bowieite (Rh₂S₃), non-spin-polarized by DFT-PBE → density 6.30 g/cm³, cohesive energy 4.62 eV/atom [experimental value: Rh2S3 (Pbcn): cohesive energy 4.61 eV per atom; Rh2S3 (orthorhombic, Pbcn): density 6.4 g/cm³]
Cs6GaSb3 (P21/m) by r²SCAN+rVV10 → density 4.73 g/cm³, energy above competing phases -59 meV/atom, cohesive energy 2.24 eV/atom
Ra(PF6)2 (P-4m2) by r²SCAN+rVV10 → density 3.71 g/cm³, energy above competing phases 18 meV/atom, cohesive energy 4.44 eV/atom
SrEu₃O₄ (Pm3̄m, cubic) by DFT (r2SCAN) → density 7.70 g/cm³, energy above competing phases 16 meV/atom, cohesive energy 5.46 eV/atom, states at Fermi level 0.30 per eV per atom
Y₂PdSi₃ (P6/mmm, hexagonal) by DFT-PBE → density 5.22 g/cm³, energy above competing phases -57 meV/atom, cohesive energy 5.21 eV/atom, states at Fermi level 0.39 per eV per atom
KPd₂O₃ (R3̄m, rhombohedral) by DFT (r2SCAN) → density 5.00 g/cm³
Au3In2Sn4 (Imm2) by DFT (r2SCAN) → density 9.68 g/cm³, cohesive energy 3.26 eV/atom, states at Fermi level 0.336 per eV per atom
orthorhombic BaCl2 (Pnma) by r²SCAN+rVV10 → density 3.99 g/cm³, cohesive energy 4.65 eV/atom [experimental value: density 3.856 g/cm³ (listed as specific gravity), cohesive energy 312 kcal/mol]
CoTeSe (P2/m, monoclinic) by DFT (r2SCAN) → density 7.40 g/cm³, energy above competing phases 52 meV/atom, cohesive energy 3.37 eV/atom, states at Fermi level 0.38 per eV per atom
Cs₅Co₂O₆(O₂) (Immm, orthorhombic) by r²SCAN+U → density 3.93 g/cm³, energy above competing phases 124 meV/atom
ScTc₂As (Cmcm, orthorhombic) by DFT (r2SCAN) → density 8.26 g/cm³, energy above competing phases 361 meV/atom, cohesive energy 5.29 eV/atom, states at Fermi level 0.65 per eV per atom
LiAuO₂ (I4₁22, tetragonal) by DFT (r2SCAN) → density 8.34 g/cm³, cohesive energy 3.68 eV/atom
KTaO₃ (Pm3̄m, cubic) by DFT (r2SCAN) → density 7.00 g/cm³ [experimental value: density 6.97 g/cm³ (perovskite)]
NaTiOF3 (Cc) by DFT (r2SCAN) → density 3.02 g/cm³, energy above competing phases 50 meV/atom, cohesive energy 5.25 eV/atom
K6Te5 (P31m) by DFT-PBE → density 2.84 g/cm³, energy above competing phases 33 meV/atom, cohesive energy 2.44 eV/atom
KAgPdBr₆ (P2₁, monoclinic) by r²SCAN+rVV10 → density 4.86 g/cm³, energy above competing phases 31 meV/atom, cohesive energy 2.65 eV/atom
SrMg (Pm3̄m, cubic) by DFT-PBE → density 2.53 g/cm³, energy above competing phases 23 meV/atom, cohesive energy 1.61 eV/atom, states at Fermi level 0.92 per eV per atom
Ru₃O₅F (Cmmm, orthorhombic) by DFT-PBE → density 6.80 g/cm³, energy above competing phases 33 meV/atom, cohesive energy 5.17 eV/atom, states at Fermi level 0.43 per eV per atom
CrH2IO6 (P1) by DFT (r2SCAN) → density 4.81 g/cm³, cohesive energy 3.59 eV/atom
Sr2CaSnSe4 (Cmmm) by r²SCAN+rVV10 → density 4.71 g/cm³, energy above competing phases 49 meV/atom, cohesive energy 4.40 eV/atom
C₂SbH₆Cl (P2₁/m, monoclinic) by r²SCAN+rVV10 → density 2.39 g/cm³, energy above competing phases 103 meV/atom, cohesive energy 3.59 eV/atom
Mn₂Fe₂PtZn (P4/nmm, tetragonal) by DFT (r2SCAN) → density 9.87 g/cm³, energy above competing phases 97 meV/atom, cohesive energy 4.04 eV/atom, states at Fermi level 0.43 per eV per atom
NaPF₆ (P4₂/mcm, tetragonal) by DFT (r2SCAN) → density 3.02 g/cm³, energy above competing phases 24 meV/atom, cohesive energy 4.15 eV/atom [experimental value: NaPF6 (Fm-3m): density 2.369 g/cm³ (298 K)]
BaSrFe4O8 (P21) by DFT (r2SCAN) → density 4.45 g/cm³, energy above competing phases 28 meV/atom, cohesive energy 5.38 eV/atom